Relaxed structures from a DFT study of B on Al's site at the Al core of the 90° Shockley partial in AlAs (F-43m)

They can include metastable forms and reference structures, such as a clean host or a free molecule. Learned potentials proposed many of the starting structures, and made any amorphous part.

The host after the guest has left (288 Al and 288 As atoms), relaxed in r2SCAN:
576
Lattice="19.6482 -19.728 0.0167 22.0094 19.728 -0.0284 0 0 16.0645" pbc="T T T"
As 20.431 -16.861 0.033
Al 22.72 -16.027 0.036
As 15.681 -13.569 0.029
As 22.624 -13.569 0.021
Al 18.001 -12.745 0.024
Al 24.906 -12.705 0.014
As 10.992 -10.283 0.033
As 17.977 -10.277 0.011
As 24.878 -10.264 0.004
Al 20.298 -9.455 0.008
Al 13.324 -9.447 0.013
Al 29.489 -6.265 0.009
Al 8.608 -6.144 0.03
As 29.517 -3.848 -0.001
As 8.518 -3.683 0.036
As 36.231 -3.723 0.049
Al 3.812 -2.871 0.029
As 38.197 -0.417 0.016
Al 1.113 0.412 0.038
As 35.469 2.828 0.03
As 7.627 2.88 0.001
Al 37.784 3.687 0.015
Al 16.698 3.777 -0.01
As 30.665 6.082 0.028
As 16.759 6.213 -0.002
As 23.643 6.168 -0.009
Al 32.997 6.947 0.019
Al 19.058 7.021 -0.008
Al 25.981 6.972 -0.002
As 26.005 9.44 0.001
As 19.067 9.469 0
Al 14.453 10.257 0.016
Al 21.371 10.291 -0.005
Al 28.333 10.261 0.015
As 21.323 12.747 -0.003
As 28.301 12.731 0.004
Al 16.694 13.558 0.015
Al 23.63 13.565 -0.003
As 23.516 16.023 -0.007
Al 18.852 16.858 0.006
Al 31.77 -2.948 0.109
As 31.453 -0.582 0.098
As 3.457 -0.422 0.098
Al 35.813 0.35 0.113
Al 7.916 0.407 0.078
Al 30.672 3.579 0.066
As 14.417 12.696 0.051
Al 13.967 0.627 0.236
Al 11.652 0.626 1.378
As 12.26 -3.584 1.872
Al 24.397 0.416 1.909
As 10.973 2.948 1.939
As 16.982 -16.852 2.042
Al 19.285 -16.024 2.043
As 19.175 -13.563 2.031
As 26.065 -13.525 2.003
Al 14.478 -12.776 2.037
Al 21.48 -12.74 2.028
As 14.478 -10.288 2.026
As 21.446 -10.28 2.016
As 28.337 -10.262 1.994
Al 16.812 -9.462 2.021
Al 30.654 -9.499 2.003
Al 9.83 -9.421 2.042
Al 23.749 -9.447 2.014
As 30.645 -7.077 2.001
As 16.859 -6.989 2.013
As 23.775 -6.993 2.005
As 9.843 -6.92 2.031
Al 19.195 -6.169 2.007
Al 26.084 -6.18 2
Al 12.189 -6.078 1.964
As 5.036 -3.679 2.042
As 19.334 -3.704 2
As 26.173 -3.727 1.991
Al 21.678 -2.861 1.988
Al 28.482 -2.924 1.993
Al 14.7 -2.83 1.97
As 28.821 -0.483 2.011
As 15.29 -0.434 2.006
As 22.034 -0.412 1.961
Al 17.561 0.419 1.994
Al 39.344 0.418 2.007
As 4.227 2.866 2.021
As 17.779 2.876 1.99
As 24.707 2.87 1.979
Al 27.092 3.649 1.98
Al 34.22 3.555 2.048
Al 20.087 3.716 1.992
Al 6.48 3.758 1.981
Al 13.233 3.823 1.957
As 27.152 6.129 1.998
As 34.158 6.068 2.021
As 13.301 6.25 1.997
As 20.184 6.173 1.997
Al 29.503 6.932 2.037
Al 8.705 7.034 1.961
Al 15.608 7.018 2
Al 22.499 7.003 1.998
As 29.52 9.428 2.021
As 15.612 9.455 2.015
As 22.525 9.464 2.003
Al 17.908 10.283 2.006
Al 24.845 10.284 2.006
As 17.862 12.731 2.01
As 24.813 12.75 2.007
Al 20.154 13.563 2.006
Al 27.132 13.582 2.013
As 20.04 16.015 2
Al 22.326 16.849 2.001
As 22.028 19.305 2.016
Al 32.915 -6.2 2.074
As 32.868 -3.761 2.139
Al 7.355 -2.805 2.075
Al 35.108 -2.805 2.059
As 34.585 -0.431 2.061
Al 4.647 0.423 2.086
As 31.807 2.735 2.115
As 7.03 -0.354 2.216
Al 31.24 0.302 2.292
As 11.812 -0.389 3.693
Al 11.196 -2.771 3.935
Al 14.103 0.42 3.936
Al 27.674 0.399 3.918
Al 35.914 0.379 3.888
As 14.337 2.879 3.941
Al 9.848 3.823 3.944
Al 22.744 -16.026 4.049
As 15.692 -13.563 4.04
As 22.633 -13.569 4.035
Al 18.009 -12.741 4.037
Al 24.924 -12.735 4.023
As 10.991 -10.287 4.044
As 17.982 -10.277 4.027
As 24.885 -10.287 4.017
Al 20.301 -9.456 4.023
Al 27.185 -9.48 4.005
Al 13.314 -9.419 4.024
As 20.339 -6.994 4.015
As 27.183 -7.047 4.005
As 13.337 -6.921 4.002
Al 29.502 -6.325 4.006
Al 15.699 -6.15 4.016
Al 22.654 -6.16 4.011
Al 8.686 -6.027 4.04
As 29.495 -3.917 3.981
As 15.811 -3.68 4.008
As 22.776 -3.702 4.003
As 36.278 -3.736 4.023
As 8.723 -3.504 4.047
Al 3.802 -2.877 4.043
Al 18.197 -2.869 4.004
Al 25.099 -2.876 3.996
As 18.617 -0.427 4.018
As 25.365 -0.423 3.985
As 38.269 -0.417 4.023
Al 1.152 0.419 4.039
Al 20.95 0.427 3.995
As 28.219 2.825 4.024
As 35.496 2.841 4.039
As 21.214 2.881 3.999
As 7.569 3.007 4.013
Al 16.638 3.711 3.979
Al 23.554 3.711 3.987
Al 37.803 3.699 4.019
As 16.728 6.163 4.002
As 23.654 6.176 4.001
As 9.857 6.256 3.962
Al 32.995 6.94 4.024
Al 12.156 7.043 3.993
Al 19.035 6.992 4.001
Al 25.991 6.991 4
As 19.055 9.445 4.008
As 12.155 9.469 4.007
As 26.027 9.468 4.009
Al 14.462 10.259 4.019
Al 21.361 10.278 4.01
Al 28.36 10.306 4.018
As 14.435 12.693 4.038
As 21.319 12.735 4.012
As 28.364 12.798 4.014
Al 16.715 13.548 4.019
Al 23.625 13.559 4.013
As 23.51 16.017 4.011
Al 18.891 16.856 4.012
As 20.451 -16.856 4.051
As 3.49 -0.42 4.068
Al 30.652 3.571 4.105
As 30.658 6.074 4.068
Al 31.719 -3.032 4.186
Al 8.054 0.612 4.294
As 31.249 -0.621 4.71
Al 10.4 0.672 5.361
As 28.93 -0.611 5.754
As 34.91 -0.457 5.945
As 10.968 2.987 5.939
Al 13.243 3.77 5.912
As 19.175 -13.562 6.048
As 26.068 -13.518 6.047
Al 14.515 -12.735 6.044
Al 21.482 -12.741 6.043
As 14.492 -10.258 6.03
As 21.447 -10.281 6.033
As 28.341 -10.261 6.015
Al 16.825 -9.451 6.033
Al 30.652 -9.486 6.034
Al 9.83 -9.42 6.048
Al 23.752 -9.45 6.022
As 30.649 -7.056 6.035
As 16.865 -6.984 6.02
As 23.777 -6.997 6.018
As 9.842 -6.918 6.047
Al 19.2 -6.168 6.022
Al 26.09 -6.199 6.014
Al 12.187 -6.084 6.029
As 26.17 -3.75 6.006
As 5.025 -3.702 6.042
As 19.333 -3.706 6.011
As 12.248 -3.582 6.031
Al 28.491 -3.023 5.976
Al 14.67 -2.881 6.039
Al 21.675 -2.864 6.012
Al 35.151 -2.92 6.029
Al 7.339 -2.831 6.041
As 15.108 -0.429 5.999
As 22.005 -0.414 6.023
Al 17.488 0.426 6.003
Al 24.327 0.444 6
Al 39.384 0.428 6.015
As 4.231 2.874 6.049
As 17.74 2.877 6.001
As 24.678 2.891 6.009
Al 20.072 3.71 6.002
Al 27.044 3.703 5.997
Al 34.306 3.678 6.049
Al 6.489 3.767 6.039
As 13.296 6.203 5.989
As 20.172 6.168 6.011
As 27.135 6.169 6.02
As 34.203 6.151 6.036
Al 8.711 7.03 5.981
Al 15.599 7.003 6.002
Al 22.494 6.995 6.009
Al 29.486 6.965 6.045
As 15.608 9.444 6.024
As 22.52 9.455 6.018
As 29.513 9.453 6.033
Al 17.91 10.262 6.016
Al 24.842 10.274 6.018
As 17.873 12.708 6.015
As 24.808 12.738 6.02
Al 20.162 13.556 6.023
Al 27.128 13.566 6.018
As 20.055 16.012 6.02
Al 22.341 16.852 6.025
As 22.076 19.314 6.035
As 16.982 -16.849 6.061
Al 19.29 -16.024 6.059
Al 32.952 -6.273 6.077
As 32.925 -3.842 6.133
Al 4.533 0.42 6.112
As 31.969 2.813 6.14
As 6.837 -0.417 6.164
Al 32.663 0.428 6.406
As 10.506 -0.34 7.774
As 25.541 -0.412 7.932
Al 27.938 0.416 7.854
Al 35.98 0.385 7.942
Al 9.853 3.815 7.94
Al 24.92 -12.69 8.039
As 17.98 -10.272 8.046
As 24.9 -10.245 8.033
Al 20.301 -9.453 8.041
Al 13.323 -9.446 8.042
Al 27.208 -9.44 8.021
As 13.363 -6.964 8.019
As 20.34 -6.988 8.033
As 27.232 -6.992 8.023
Al 15.714 -6.173 8.034
Al 22.662 -6.158 8.027
Al 29.547 -6.208 8.036
As 36.285 -3.787 8.029
As 15.848 -3.705 8.026
As 22.792 -3.695 8.018
As 29.614 -3.749 8.023
Al 18.214 -2.881 8.023
Al 25.12 -2.858 8.003
Al 10.883 -2.807 7.981
As 18.556 -0.428 8.022
As 38.296 -0.433 8.026
Al 20.891 0.432 8.015
Al 14.452 0.656 8.013
As 7.631 2.889 8.032
As 21.189 2.882 8.017
As 28.248 2.858 7.98
As 14.318 3.031 7.998
Al 23.533 3.719 8.015
Al 37.809 3.701 8.044
Al 16.676 3.76 8.012
As 9.853 6.24 7.992
As 16.731 6.197 8.019
As 23.636 6.177 8.025
Al 12.161 7 8.001
Al 19.045 7.005 8.022
Al 25.974 6.987 8.031
Al 32.994 6.956 8.04
As 12.16 9.429 8.013
As 19.057 9.456 8.03
As 26.005 9.455 8.034
Al 14.463 10.232 8.041
Al 21.367 10.281 8.029
Al 28.336 10.276 8.042
As 21.325 12.739 8.033
As 28.313 12.751 8.035
Al 16.725 13.499 8.026
Al 23.635 13.561 8.032
As 23.529 16.021 8.034
Al 18.894 16.832 8.029
As 20.452 -16.853 8.071
Al 22.741 -16.018 8.068
As 15.685 -13.56 8.059
As 22.639 -13.558 8.052
Al 18.008 -12.739 8.056
As 10.989 -10.276 8.062
Al 8.625 -6.124 8.057
As 8.552 -3.649 8.063
Al 3.828 -2.871 8.066
As 3.49 -0.42 8.142
Al 1.149 0.42 8.094
Al 8.036 0.439 8.101
As 35.49 2.828 8.06
Al 30.654 3.622 8.086
As 30.655 6.11 8.054
As 14.435 12.668 8.075
Al 31.939 -3.018 8.201
As 32.504 -0.615 8.697
As 34.766 -0.61 9.83
As 12.243 -3.617 9.933
As 28.82 -0.472 9.907
Al 11.022 0.649 9.9
As 26.065 -13.516 10.034
As 21.452 -10.277 10.046
As 28.335 -10.262 10.027
Al 30.653 -9.513 10.032
Al 23.757 -9.443 10.043
As 30.644 -7.089 10.031
As 23.789 -6.989 10.033
Al 19.195 -6.168 10.041
Al 26.099 -6.175 10.026
Al 12.184 -6.109 10.006
As 19.329 -3.701 10.039
As 26.196 -3.717 10.011
Al 14.662 -2.88 10.003
Al 21.674 -2.862 10.022
Al 28.51 -2.93 10.019
As 22.014 -0.41 10.006
Al 17.476 0.43 10.027
Al 24.379 0.428 9.955
Al 39.338 0.427 10.049
As 17.738 2.88 10.024
As 24.695 2.878 10.01
As 10.914 3.036 10.012
Al 20.068 3.715 10.026
Al 27.076 3.667 10.019
Al 6.486 3.772 10.023
As 27.144 6.142 10.032
As 34.152 6.074 10.044
As 13.285 6.214 10.028
As 20.169 6.172 10.034
Al 8.702 7.036 9.999
Al 15.6 6.993 10.04
Al 22.491 7.001 10.036
As 15.607 9.431 10.049
As 22.521 9.463 10.041
Al 17.905 10.263 10.044
Al 24.844 10.285 10.044
As 24.816 12.752 10.045
Al 20.155 13.55 10.043
Al 27.139 13.587 10.048
As 20.041 16.006 10.044
Al 22.329 16.845 10.039
As 22.016 19.302 10.049
As 16.99 -16.846 10.074
Al 19.296 -16.018 10.075
As 19.178 -13.559 10.062
Al 14.478 -12.775 10.066
Al 21.484 -12.736 10.058
As 14.476 -10.287 10.057
Al 16.811 -9.461 10.056
Al 9.826 -9.422 10.073
As 16.855 -6.985 10.053
As 9.835 -6.923 10.066
Al 32.939 -6.309 10.125
As 5.049 -3.67 10.081
Al 35.154 -3.04 10.053
Al 7.371 -2.798 10.105
As 15.098 -0.421 10.051
Al 4.677 0.432 10.117
As 31.766 2.783 10.138
As 4.238 2.872 10.057
Al 34.202 3.57 10.057
Al 13.234 3.787 10.062
Al 29.492 6.95 10.068
As 29.513 9.44 10.051
As 17.862 12.713 10.051
As 32.9 -3.886 10.235
As 7.092 -0.334 10.224
Al 31.07 0.402 10.378
As 11.803 -0.454 11.897
Al 27.727 0.389 11.907
As 24.882 -10.287 12.049
Al 27.182 -9.48 12.04
As 20.341 -6.997 12.044
As 27.181 -7.047 12.036
As 13.338 -6.928 12.043
Al 29.5 -6.328 12.038
Al 22.657 -6.162 12.038
As 29.495 -3.916 12.01
As 22.783 -3.704 12.026
Al 11.158 -2.853 12.006
Al 18.182 -2.864 12.04
Al 25.107 -2.875 12.018
As 25.403 -0.422 11.993
As 38.128 -0.423 11.993
Al 20.893 0.425 12.028
Al 35.739 0.403 12.001
As 28.223 2.824 12.042
As 14.332 2.892 12.033
As 21.199 2.876 12.027
Al 16.642 3.716 12.045
Al 23.547 3.702 12.026
Al 37.794 3.687 12.043
As 16.721 6.165 12.047
As 23.649 6.168 12.036
As 9.847 6.277 12.012
Al 12.156 7.029 12.041
Al 19.03 6.994 12.046
Al 25.989 6.982 12.044
As 12.153 9.455 12.036
As 26.024 9.459 12.046
Al 21.357 10.278 12.05
Al 18.869 16.851 12.043
As 20.449 -16.856 12.082
Al 22.741 -16.023 12.083
As 15.679 -13.574 12.07
As 22.63 -13.568 12.066
Al 18.002 -12.749 12.068
Al 24.921 -12.735 12.06
As 10.992 -10.285 12.075
As 17.979 -10.283 12.059
Al 20.299 -9.46 12.053
Al 13.317 -9.424 12.06
Al 15.693 -6.134 12.054
Al 8.677 -6.045 12.083
As 36.265 -3.756 12.103
As 15.792 -3.652 12.054
As 8.696 -3.52 12.094
Al 3.796 -2.875 12.078
As 3.466 -0.42 12.072
As 18.515 -0.41 12.066
Al 1.126 0.417 12.07
Al 14.075 0.454 12.103
As 35.457 2.852 12.052
As 7.549 3.025 12.064
Al 30.637 3.621 12.146
Al 9.817 3.858 12.078
As 30.649 6.108 12.095
Al 32.995 6.945 12.059
As 19.049 9.448 12.053
Al 14.466 10.224 12.067
Al 28.355 10.298 12.058
As 14.442 12.65 12.104
As 21.313 12.736 12.054
As 28.357 12.79 12.051
Al 16.713 13.521 12.068
Al 23.621 13.558 12.05
As 23.503 16.017 12.05
Al 31.717 -3.03 12.22
Al 8.039 0.635 12.346
As 31.216 -0.616 12.617
Al 10.337 0.63 13.525
As 28.904 -0.632 13.777
As 16.866 -6.979 14.048
As 23.766 -7.006 14.048
Al 19.202 -6.165 14.049
Al 26.076 -6.205 14.044
As 26.149 -3.757 14.032
As 19.335 -3.703 14.036
Al 28.471 -3.046 14.019
Al 21.679 -2.865 14.037
As 22.02 -0.416 14.025
Al 24.365 0.424 14.031
Al 39.262 0.41 14.043
As 17.75 2.87 14.046
As 24.687 2.876 14.037
As 10.98 2.959 14.005
Al 20.073 3.703 14.039
Al 27.06 3.669 14.047
Al 13.261 3.765 14.048
As 13.293 6.203 14.036
As 20.174 6.164 14.047
Al 8.699 7.036 14.035
Al 22.494 6.99 14.045
As 21.995 19.316 14.045
As 16.957 -16.857 14.086
Al 19.271 -16.035 14.086
As 19.164 -13.573 14.079
As 26.057 -13.519 14.084
Al 14.515 -12.736 14.082
Al 21.472 -12.749 14.075
As 14.494 -10.261 14.064
As 21.439 -10.289 14.064
As 28.33 -10.261 14.052
Al 23.743 -9.458 14.055
Al 30.645 -9.493 14.063
Al 9.83 -9.429 14.085
Al 16.824 -9.448 14.064
As 30.629 -7.068 14.068
As 9.839 -6.929 14.085
Al 32.926 -6.269 14.116
Al 12.186 -6.094 14.073
As 5.009 -3.712 14.076
As 12.248 -3.598 14.085
Al 35.09 -2.913 14.098
Al 7.313 -2.824 14.09
Al 14.657 -2.809 14.09
As 34.825 -0.456 14.057
Al 4.482 0.414 14.121
Al 17.376 0.426 14.091
As 31.956 2.84 14.134
As 4.212 2.872 14.083
Al 34.281 3.685 14.095
Al 6.468 3.766 14.098
As 27.142 6.143 14.055
As 34.203 6.157 14.067
Al 15.598 7 14.061
Al 29.488 6.957 14.095
As 15.608 9.439 14.077
As 29.512 9.444 14.07
As 22.52 9.451 14.052
Al 17.904 10.275 14.063
Al 24.841 10.268 14.054
As 17.859 12.725 14.078
As 24.802 12.731 14.053
Al 20.149 13.569 14.06
Al 27.12 13.558 14.055
As 20.028 16.028 14.06
Al 22.318 16.859 14.056
As 32.872 -3.846 14.18
As 6.761 -0.417 14.162
As 14.987 -0.355 14.204
Al 32.553 0.431 14.349
As 10.204 -0.416 15.776
Al 28.056 0.346 15.938
As 15.851 -3.699 16.047
As 22.79 -3.697 16.046
Al 25.118 -2.851 16.04
Al 10.83 -2.803 15.993
As 18.589 -0.43 16.028
As 25.582 -0.419 15.974
Al 20.913 0.425 16.025
As 28.274 2.815 16.023
As 21.206 2.877 16.045
Al 23.546 3.707 16.046
Al 9.87 3.791 16.016
As 9.852 6.227 16.025
Al 12.156 7.012 16.043
As 12.155 9.441 16.045
Al 27.182 -9.464 16.059
As 13.368 -6.967 16.055
As 20.337 -6.991 16.062
As 27.182 -7.03 16.058
Al 15.716 -6.162 16.061
Al 22.657 -6.159 16.058
Al 18.214 -2.874 16.05
As 14.414 3.021 16.051
